First-principles data

Mg2Ni3Zn in R-3m was studied in r²SCAN, where its theoretical E_g equals 0.00 eV.

Within r²SCAN, Hf6Pd7Al16 in Fm-3m is found to have a single-crystal elastic constant C11 of 242 GPa, a single-crystal elastic constant C12 of 94.2 GPa and a single-crystal elastic constant C44 of 99.8 GPa.

Within r²SCAN, Sc3Mg3In2 in Amm2 is found to have a mean atomic volume of 22.6 Å3/atom.

Within r2SCAN+rVV10, CuAu-ordered CuAlSe2 is found to have a 3d orbital population per Cu atom (occupied states) of 9.7, a DOS-weighted average of E − E_VBM over occupied Cu 3d states of -2.44 eV, a 3p orbital population per Al atom (occupied states) of 1.8, a 4p orbital population per Se atom (occupied states) of 4.6 and a DOS-weighted average of E − E_VBM over occupied Se 4p states of -3.49 eV.